- amorphous indium gallium zinc oxide with an atomic ratio of In:Ga:Zn = 2:3:1, O atom (bonded to 2 Ga and 1 Zn; 3.80 Å from the defect) at an O vacancy (charge 0; the missing O was bonded to 2 Ga and 1 Zn; nearest metals Ga at 0.9 Å, Ga at 2.0 Å, Zn at 2.2 Å, Zn at 2.9 Å and Ga at 3.2 Å): r2SCAN meta-GGA (remark: not checked against measurements; a learned potential made the glass; includes a lasting rearrangement of the glass; with the core hole its sign may differ) O 1s BE shift (initial state only) vs. mean O BE of the defect-free film -0.08 eV, O 1s binding energy shift in the initial-state approximation, relative to the same atom without the defect 0.05 eV
- amorphous oxide of Ga and Zn in the atomic ratio 1:2, O atom (bonded to 1 Ga and 3 Zn; 3.56 Å from the defect) at an O vacancy with one H 4.0 Å away (charge -1; as H on metal; the missing O was bonded to 1 Ga and 2 Zn; the metals nearest to the vacant site are Zn at 1.4 Å, Zn at 1.7 Å, Ga at 2.1 Å, Ga at 3.1 Å and Zn at 3.2 Å): r2SCAN meta-GGA (remark: not checked against measurements; a learned potential made the glass; metals trap two of the electrons, and in HSE06 such forms are almost never as stable as charge +1; without the cell's charged background, about 0.2 eV higher per unit of positive charge; with the core hole its sign may differ) O 1s BE shift (initial state only) vs. mean O BE of the defect-free film 0.33 eV, O 1s binding energy shift in the initial-state approximation, relative to the same atom without the defect 0.08 eV
- glassy Ga$_{2}$O$_{3}$, O atom (bonded to 3 Ga; 2.86 Å from the defect) at interstitial H (charge -1; as H on metal; nearest metals Ga at 1.6 Å, Ga at 2.0 Å, Ga at 3.1 Å, Ga at 3.6 Å and Ga at 3.6 Å): r2SCAN meta-GGA (remark: not checked against measurements; a learned potential made the glass; usually not the lowest form at this charge; without the cell's charged background, about 0.2 eV higher per unit of positive charge; with the core hole its sign may differ) O 1s BE shift (initial state only) vs. mean O BE of the defect-free film -0.01 eV, O 1s binding energy shift in the initial-state approximation, relative to the same atom without the defect 0.01 eV
- amorphous indium gallium zinc oxide with an atomic ratio of In:Ga:Zn = 5:1:3, O atom (neighbours In at 2.14 Å (which has 6 O), In at 2.17 Å (5 O), In at 2.20 Å (6 O), Zn at 2.38 Å (5 O); 2.68 Å from the defect) at interstitial H (charge -1; as H on metal; nearest metals Zn at 1.7 Å, In at 1.9 Å, Zn at 2.6 Å, In at 3.2 Å and In at 3.3 Å): r2SCAN meta-GGA (remark: not checked against measurements; a learned potential made the glass; usually not the lowest form at this charge; includes a lasting rearrangement of the glass; without the cell's charged background, about 0.2 eV higher per unit of positive charge; with the core hole its sign may differ) O 1s BE shift (initial state only) vs. mean O BE of the defect-free film -0.54 eV, O 1s binding energy shift in the initial-state approximation, relative to the same atom without the defect -0.45 eV
- amorphous indium gallium zinc oxide with an atomic ratio of In:Ga:Zn = 1:4:1, O atom (bonded to 2 In and 2 Zn; to 2 In and 1 Zn without the defect; 3.49 Å from the defect) at interstitial H (charge -1; as a hydroxyl; nearest metals Zn at 2.7 Å, In at 2.7 Å, In at 3.1 Å, Zn at 3.2 Å and Ga at 3.3 Å): r2SCAN meta-GGA (remark: not checked against measurements; a learned potential made the glass; metals trap two of the electrons, and in HSE06 such forms are almost never as stable as charge +1; without the cell's charged background, about 0.2 eV higher per unit of positive charge; with the core hole its sign may differ) O 1s BE shift (initial state only) vs. mean O BE of the defect-free film -0.26 eV, O 1s binding energy shift in the initial-state approximation, relative to the same atom without the defect 0.14 eV
- amorphous In-Ga oxide (In:Ga = 1:2), O atom (bonded to 2 In and 1 Ga; to 1 In and 2 Ga without the defect; 3.20 Å from the defect) at an O vacancy holding one H (charge -1; as H on metal; the missing O was bonded to 3 Ga; nearest metals Ga at 1.6 Å, Ga at 2.1 Å, Ga at 2.9 Å, In at 3.1 Å and In at 3.4 Å): r2SCAN meta-GGA (remark: not checked against measurements; a learned potential made the glass; metals trap two of the electrons, and in HSE06 such forms are almost never as stable as charge +1; includes a lasting rearrangement of the glass; without the cell's charged background, about 0.2 eV higher per unit of positive charge; with the core hole its sign may differ) O 1s BE shift (initial state only) vs. mean O BE of the defect-free film -0.15 eV, O 1s binding energy shift in the initial-state approximation, relative to the same atom without the defect -0.36 eV
- amorphous oxide of In and Ga in the atomic ratio 1:1, O atom (bonded to 2 In and 1 Ga; 3.88 Å from the defect) at interstitial H (charge +1; as a hydroxyl; nearest metals In at 2.5 Å, Ga at 2.7 Å, In at 2.7 Å, In at 2.8 Å and Ga at 2.9 Å): r2SCAN meta-GGA (remark: not checked against measurements; a learned potential made the glass; without the cell's charged background, about 0.2 eV higher per unit of positive charge; with the core hole its sign may differ) O 1s BE shift (initial state only) vs. mean O BE of the defect-free film -0.84 eV, O 1s binding energy shift in the initial-state approximation, relative to the same atom without the defect 0.00 eV
- amorphous oxide of In and Ga in the atomic ratio 1:5, O atom (bonded to 1 In and 2 Ga; 2.48 Å from the defect) at interstitial H (charge -1; as H on metal; nearest metals Ga at 1.5 Å, Ga at 2.6 Å, Ga at 2.7 Å, In at 2.8 Å and Ga at 3.1 Å): r2SCAN meta-GGA (remark: not checked against measurements; a learned potential made the glass; usually not the lowest form at this charge; includes a lasting rearrangement of the glass; without the cell's charged background, about 0.2 eV higher per unit of positive charge; with the core hole its sign may differ) O 1s BE shift (initial state only) vs. mean O BE of the defect-free film -0.18 eV, O 1s binding energy shift in the initial-state approximation, relative to the same atom without the defect 0.06 eV